Formula  Symmetry  System  Functional  Remark  Result
Rh  Fm-3m  free-standing 1.21 nm thick (110) film, 9 atomic layers, with 9.8 N atoms/nm² adsorbed in an ordered layer on the top face  RPBE on rescaled r²SCAN geometries  functionals differ widely on its moments  largest atomic magnetic moment 0.00 μB
Ti  P63/mmc  free-standing 0.47 nm diameter [2-1-10] nanowire, 3 atoms per repeat  r²SCAN  magnetic here, unlike the bulk, perhaps spuriously; another spin state competes  largest atomic magnetic moment 0.98 μB; lowest atomic magnetic moment (negative if opposed to the largest) 0.95 μB; net sum of the atomic magnetic moments (per 3-atom cell) 2.89 μB
TiN  Fm-3m  freestanding [110]-oriented nanowire, 1.84 nm in diameter,, 84 atoms per repeat, as Ti42N42  RPBE on rescaled r²SCAN geometries  -  largest atomic magnetic moment 0.44 μB; lowest atomic magnetic moment (negative if opposed to the largest) -0.43 μB; net sum of the atomic magnetic moments (per 84-atom cell) 0.37 μB
Ru  P63/mmc  free-standing 1.17 nm thick (10-10) film, 10 atomic layers, both faces Ru-terminated and cut 0.78 Å above the next layer, with 8.7 H atoms/nm² adsorbed in an ordered layer on the top face  RPBE on rescaled r²SCAN geometries  functionals differ widely on its moments  largest atomic magnetic moment 0.26 μB; lowest atomic magnetic moment (negative if opposed to the largest) -0.03 μB; net sum of the atomic magnetic moments (per 11-atom cell) 0.25 μB
W2N  I41/amd  free-standing 0.57 nm diameter [100] nanowire, 9 atoms per repeat, as W6N3  r²SCAN  partly reconstructed from the ideal cut; magnetic here, unlike the bulk, perhaps spuriously  largest atomic magnetic moment 0.23 μB; lowest atomic magnetic moment (negative if opposed to the largest) -0.12 μB; net sum of the atomic magnetic moments (per 9-atom cell) 0.51 μB
NbP  I41md  free-standing 0.67 nm thick (100) film, 4 atomic layers, with 2.6 O atoms/nm² adsorbed in an ordered layer on the top face  r²SCAN  magnetic here, unlike the bulk, perhaps spuriously; functionals differ widely on its moments  largest atomic magnetic moment 0.37 μB; lowest atomic magnetic moment (negative if opposed to the largest) -0.08 μB; net sum of the atomic magnetic moments (per 17-atom cell) 0.32 μB
Ni  Fm-3m  freestanding [100]-oriented nanowire, 0.48 nm in diameter,, 6 atoms per repeat  r²SCAN on rescaled PBEsol geometries  -  largest atomic magnetic moment 0.91 μB; lowest atomic magnetic moment (negative if opposed to the largest) 0.81 μB; net sum of the atomic magnetic moments (per 6-atom cell) 5.26 μB
Al3Zr  I4/mmm  freestanding [100]-oriented nanowire, 0.81 nm in diameter,, D023 structure, 12 atoms per repeat, as Al9Zr3  RPBE on rescaled r²SCAN geometries  functionals differ widely on its moments; its moments gain little, and may vanish with more k-points  largest atomic magnetic moment 0.06 μB; lowest atomic magnetic moment (negative if opposed to the largest) 0.00 μB; net sum of the atomic magnetic moments (per 12-atom cell) 0.10 μB
HfSi2  Cmcm  freestanding [001]-oriented nanowire, 0.41 nm in diameter,, 3 atoms per repeat, as HfSi2  PBEsol on rescaled r²SCAN geometries  functionals differ widely on its moments  largest atomic magnetic moment 0.00 μB
OsAl  Pm-3m  freestanding [110]-oriented nanowire, 1.21 nm in diameter,, 36 atoms per repeat, as Al18Os18  r²SCAN  magnetic here, unlike the bulk, perhaps spuriously; functionals differ widely on its moments  largest atomic magnetic moment 0.72 μB; lowest atomic magnetic moment (negative if opposed to the largest) -0.01 μB; net sum of the atomic magnetic moments (per 36-atom cell) 3.15 μB
TiAl  P4/mmm  free-standing 1.16 nm thick (111) film, indices of the four-atom cell, 5 atomic layers  r²SCAN  magnetic here, unlike the bulk, perhaps spuriously  largest atomic magnetic moment 1.14 μB; lowest atomic magnetic moment (negative if opposed to the largest) -0.73 μB; net sum of the atomic magnetic moments (per 10-atom cell) 2.06 μB